DFT results

Within HSE06, the (010) facet of Cd5Se3Te2 (R3m) (4.4-Å-thick slab) is found to have a conduction band minimum below the vacuum level of 3.38 eV.
The (100) surface of In3Ga2AsSb4 (Imm2) (8.9 Å film) was studied in r²SCAN+D4, where its conduction band minimum below the vacuum level equals 3.98 eV.
The (110) facet of cadmium zinc sulfide CdZnS2 (Pmc2_1) (6.8-Å-thick slab) was studied in LDA, where its conduction band minimum below the vacuum level equals 4.20 eV.
Within r²SCAN+D3(BJ), a two-dimensional (2D) nanosheet of magnesium vanadium iodide Mg2VI6 (C2/m) (layer count 1) is found to have a conduction band minimum below the vacuum level of 3.09 eV.
The (001) surface of ZnWO4 (P21/c) (5.1 Å film) was studied in PBEsol, where its conduction band minimum below the vacuum level equals 4.58 eV.
The (001) facet of zirconium titanium oxide ZrTiO4 (C2/m) (21.7-Å-thick slab) was studied in PBEsol, where its conduction band minimum below the vacuum level equals 3.67 eV.
The (11-20) facet of CdKSbCl6 (P312) (6.8-Å-thick slab) was studied in PBEsol, where its conduction band minimum below the vacuum level equals 3.54 eV.
A (010)-oriented film of BiSb3Te6 (with a thickness of about 8 Å, orientation given in the ordered crystal's own axes) was studied in TASK, where its conduction band minimum below the vacuum level equals 3.87 eV.
Within r²SCAN+D3(BJ)-ATM, the (100) facet of Sr3GeO (Pnma) (10.6-Å-thick slab) is found to have a conduction band minimum below the vacuum level of 1.71 eV.
The (100) surface of La2STe2 (Cmc21) (9.0 Å film) was studied in PBEsol, where its conduction band minimum below the vacuum level equals 3.31 eV.
Within HSE06@PBE, a two-dimensional (2D) nanosheet of indium gallium selenide InGaSe2 (P3m1) (layer count 1) (remark: doubtful) is found to have a conduction band minimum below the vacuum level of 3.91 eV.
The (010) surface of Ga3Al2As3Sb2 (Cm) (4.1 Å film) was studied in HSE06, where its conduction band minimum below the vacuum level equals 3.45 eV.
Within sX-LDA, the (001) facet of HfGeO4 (P2_12_12) (11.0-Å-thick slab) is found to have a conduction band minimum below the vacuum level of 2.23 eV.
A sheet of Hf3ZrS2Se6 was studied in HSEsol, where its conduction band minimum below the vacuum level equals 4.96 eV.
Within mBEEF, the (010) surface of In5P2As2Sb (Cm) (8.6 Å film) is found to have a conduction band minimum below the vacuum level of 4.05 eV.
The (110) surface of TiNbO4 (I41md) (9.4 Å film) was studied in r2SCAN, where its conduction band minimum below the vacuum level equals 4.56 eV.
The (100) surface of MgZn2Se3 (I-4m2) (10.1 Å film) was studied in HSE03, where its conduction band minimum below the vacuum level equals 3.52 eV.
A (010)-oriented film of yttrium aluminum oxide YAlO3 (≈11-Å-thick layer with the outermost O substituted by Se, indices in the ordered crystal's lattice basis) was studied in r2SCAN, where its conduction band minimum below the vacuum level equals 4.33 eV.
Within HSE06, the (010) facet of mercury zinc sulfide HgZnS2 (Pna2_1) (15.9-Å-thick slab) is found to have a conduction band minimum below the vacuum level of 4.28 eV.
A two-dimensional (2D) nanosheet of ScSiTe3 (P-31m) (2 layers thick) was studied in r²SCAN+D3(BJ), where its conduction band minimum below the vacuum level equals 4.75 eV.
A two-dimensional (2D) nanosheet of In4Se3S (P2/m) (layer count 1) was studied in LDA (remark: doubtful), where its conduction band minimum below the vacuum level equals 4.80 eV.
Within r²SCAN+D3(BJ), the (001) facet of ScSbO4 (P2_1/c) (5.3-Å-thick slab) is found to have a conduction band minimum below the vacuum level of 4.39 eV.
A sheet of Hf3S4Se2 (P31m) (2 layers) was studied in vdW-DF3-opt2 (remark: doubtful), where its conduction band minimum below the vacuum level equals 5.22 eV.
A two-dimensional (2D) nanosheet of CdI2-type CoBr2 (4 layers thick) was studied in r²SCAN+rVV10, where its conduction band minimum below the vacuum level equals 5.16 eV.